DFT results

- gas-phase ligand-exchange reaction TiCl4 + Zn(C2H5)2 → Ti(C2H5)Cl3 + Zn(C2H5)Cl: ωB97M-V on a saddle from the learned potential OrbMol-v2 (remark: not checked against measurements; DFT didn't confirm this saddle) transition-state electronic energy relative to the separated reactants (singlet path) -2.2 kJ/mol
- reaction [NbO(OH)3(H2O)2] + C2H2O4 ⇌ [NbO(C2O4)(OH)(H2O)2] + 2 H2O in aqueous solution, ligand, in any protonation state: oxalate: r2SCAN-D4/SMD//B3LYP-D4 with 12 explicit outer waters (remark: not checked against measurements, and ωB97M-V/SMD's mean absolute error on binding constants is 1.8 log units) log10 of the equilibrium constant at 25 °C 7.5
- 4H-SiC, pair made of a C monovacancy and a Si monovacancy (V_C–V_Si), Si at the h site, C at the k site, total moment 2 μB for q = 0 and 1 μB for q = -1, metastable geometry for q = -1: DD-r2SCAN + one-dimensional multiphonon theory with HSE06 coupling (remark: the spin is unsure; from an extrapolated curve; other routes probably dominate; such values missed their lab check badly, and real capture can be far faster) direct multiphonon capture cross-section at 300 K (electron capture at charge 0) 1.3e-19 cm²
- Cu [Fm-3m], Mo on Cu's site at the top of the slip by 1/2[1-10] on (110): PBEsol on r2SCAN geometries (remark: not checked against measurements) segregation energy (on the site nearest the fault plane, negative if bound) 0.114 eV, segregation energy (on the lowest site near the fault, negative if bound) -0.068 eV
- Si3N4 [P63/m], β-Si3N4 type, pure shear stress on the (10-10) plane in the [-12-10] direction: RPBE (remark: the same calculation in r2SCAN missed its lab check; the crystal gives way abruptly) ideal shear strength (first peak of the true stress) 25.4 GPa
- gas-phase reaction WO2HF → WO2 + HF: ωB97M-V//PBE0-D3(BJ) (remark: not checked against measurements; the saddle lies below the separated products; the program warned about an electronic state) activation enthalpy at 298 K (one step) 327.1 kJ/mol, Gibbs energy of activation at 298 K and 1 bar (one step) 325 kJ/mol, Gibbs energy of activation at 500 K and 1 bar (one step) 323 kJ/mol, Gibbs energy of activation at 700 K and 1 bar (one step) 323 kJ/mol
- low-density amorphous InGaZnO4 (5.53 g/cm³), O atom (bonded to 1 In, 1 Ga and 2 Zn; 2.47 Å from the defect) at an O vacancy holding two H (charge 0; as two H on metals; the missing O was bonded to 4 In; nearest metals In at 2.1 Å, In at 2.3 Å, In at 2.3 Å, In at 2.5 Å and Zn at 3.5 Å): DFT (r2SCAN) (remark: not checked against measurements; a learned potential made the glass; the structure isn't a minimum in HSE06; with the core hole its sign may differ) initial-state O 1s binding-energy shift (relative to its element's mean in the defect-free film) 0.33 eV, initial-state O 1s binding-energy shift (relative to the same atom without the defect) -0.07 eV
- Al(CH3CH(CH2)CH3)F* → AlF* + CH3CH(CH2)CH3* on the Al-terminated RuAl(100) surface: r2SCAN+rVV10//rev-vdW-DF2 (remark: the same calculation in rev-vdW-DF2 missed its lab check) activation barrier from the adsorbed reactant 1.04 eV
- the reaction Ni(acac)* → Ni(CH3C(O)CC(CH3)O)* + H* on Al/Ni-terminated NiAl(110), acac: acetylacetonate: harmonic transition-state theory on RPBE//rev-vdW-DF2 (remark: the barrier may be too low, as DFT didn't follow the whole path) log10 of the forward rate constant in s⁻¹ (200 °C) 2.6, log10 of the forward rate constant in s⁻¹ (300 °C) 4.5, log10 of the forward rate constant in s⁻¹ (400 °C) 5.8, log10 of the backward rate constant in s⁻¹ (300 °C, per site at unit coverages) 9.4
- the reaction CCHCHCHC* → CCHCHCC* + H* on Rh(211): RPBE//rev-vdW-DF2 (remark: not checked against measurements) reaction energy (each species adsorbed separately) 0.51 eV
- the gas-phase reaction RhF3 + SiH4 → RhHF2 + SiH3F: transition-state theory on r2SCAN-D4//ωB97M-V (remark: not checked against measurements; the reactants first form a complex; oxidative addition wasn't searched; at the collision or kT/h limit) log10 of the rate per molecule in s⁻¹ under 100 Pa of the co-reactant (400 °C) 6.8
- gas-phase reaction SiCl2(OH)2 → SiCl(OH)2 + Cl: a collision-limit estimate on ωB97M-V//PBE0-D3(BJ) (remark: not checked against measurements) log10 of an upper bound on the high-pressure rate constant in s⁻¹ (200 °C) -36.3, log10 of an upper bound on the high-pressure rate constant in s⁻¹ (300 °C) -27.0, log10 of an upper bound on the high-pressure rate constant in s⁻¹ (400 °C) -20.4
- electron-impact fragmentation of BCl2 gas into the cation BCl⁺ and the atomic anion Cl⁻: B2GP-PLYP-D3(BJ)//ωB97X-D3(BJ) (remark: not checked against measurements) thermochemical threshold energy at 0 K 9.75 eV
- the gas-phase dissociative ionization e⁻ + RuBr(CO)4 → Ru(CO)4⁺ + Br + 2 e⁻: PBE0-D3(BJ)//ωB97X-D3(BJ) (remark: not checked against measurements) thermochemical threshold energy at 0 K 9.90 eV
- an interstitial H2 molecule in amorphous In-Zn oxide (In:Zn = 1:2), mean over sites beside voids, Fermi level at the conduction band minimum, against H2 gas: DD-PBE0 (remark: a learned potential made the glass; not checked against measurements) formation energy (charge 0, where H2 stays whole) 0.37 eV
- Ni + W system (two neutral atoms in free space), lowest state found, impact parameter b = 0, vs. Ecm: scalar-relativistic ωB97M-V (remark: not checked against measurements) distance of closest approach (at 300 eV) 0.851 Å, distance of closest approach (at 1000 eV) 0.645 Å, distance of closest approach (at 3000 eV) 0.4712 Å